DFT results

Q: What does r²SCAN give for Ti2CN(10-14) surface (#166)?
A: The surface formation energy is 1.57 J/m^2.

Q: What does r²SCAN give for Ca6HgSn2Te9(0001) surface (#162)?
A: The surface formation energy is 0.20 J/m^2.

Q: What does r²SCAN give for Th2C(0001) surface (#164)?
A: The surface formation energy is 0.72 J/m^2.

Task: estimate the PBEsol result for the (0001) surface of Lu7Zr8N16 (R-3m).
Answer: surface formation energy 0.48 J/m^2

Q: What does r²SCAN give for Cu24Al7Sn(0 1 1) surface (#44)?
A: The surface formation energy is 1.50 J/m^2.

Task: estimate the r²SCAN result for Na2PtCuAl4Ge2(1 0 2) surface (#99).
Answer: surface formation energy 0.99 J/m^2

Q: What does r²SCAN give for the (110) surface of ZrBi2 (I4/mcm) (remark: perhaps lowered by a distortion)?
A: The surface formation energy is 0.82 J/m^2.

Q: What does r²SCAN give for Li3Ta6W2Ir8Al5Sn3(0001) surface (#160) (remark: may be polar)?
A: The surface formation energy is 2.05 J/m^2.

Q: What does r2SCAN+rVV10 give for the (114) surface of Hg2TiTe4 (I-4) (remark: perhaps lowered by a distortion)?
A: The surface formation energy is 0.33 J/m^2.

Task: estimate the r²SCAN result for Ba4Pt6O19(1 0 0) surface (#197).
Answer: surface formation energy 1.17 J/m^2

Task: estimate the r2SCAN+D4 result for BiOI(0001) surface (#166).
Answer: surface formation energy 0.10 J/m^2

Q: What does r2SCAN+rVV10 give for Cs2PdI4(2 0 1) surface (#123)?
A: The surface formation energy is 0.22 J/m^2.

Q: What does r²SCAN give for NiPd4Al(0 1 0) surface (#65)?
A: The surface formation energy is 1.58 J/m^2.

Q: What does r2SCAN+rVV10 give for Cs2GeCl4(1 0 0) surface (#12)?
A: The surface formation energy is 0.18 J/m^2.

Q: What does r2SCAN+rVV10 give for the (0001) surface of GaAsO3 (P6322)?
A: The surface formation energy is 0.13 J/m^2.

Task: estimate the r²SCAN result for Ti2ZnO(10-12) surface (#194).
Answer: surface formation energy 1.66 J/m^2